DFT results

1. hexagonal Al2C in #194, neutral Al-on-C antisite defect, C-rich limit, 54-atom supercell: DFT (PBEsol) formation energy 5.53 eV
2. trigonal Mn4FeGe3 in #162, neutral vacancy on the Ge sublattice, 32-atom supercell, elemental reference states: MS1 (remark: doubtful: it includes the strain energy of another functional's geometry) formation energy 2.18 eV
3. trigonal PtTiNb2S8 in #156, neutral vacancy on the Nb sublattice (site 1 of 2), 36-atom supercell, elemental reference states: PET-OMAD-S (machine-learned potential) (remark: doubtful: it includes the strain energy of another functional's geometry) formation energy 5.22 eV
4. orthorhombic Mg3RhAg in #63, neutral vacancy on the Rh sublattice, 30-atom supercell, elemental reference states: HSE06 hybrid DFT (remark: doubtful: it includes the strain energy of another functional's geometry) formation energy 1.59 eV